Calculated properties

Within PET-OMat-S (machine-learned potential), orthorhombic MgYPd (#62) (remark: without LO-TO splitting) is found to have a highest zone-center phonon of 258 cm-1.